wurtzite ZnO(10-10) bearing 11.9 F per nm² after fluorination, O atom (bonded to H and C; donating an H bond to O) of intact adsorbed acetic acid, areal coverage of 0.75 per square nanometer; r²SCAN+rVV10 (remark: the surface is metastable, as it has a lower form); bond length O-H 1.08 Å; bond length O-C 1.28 Å; hydrogen-bond length from H to its acceptor (donated to O) 1.39 Å; height above the adsorbate-free surface's top heavy atom 0.5 Å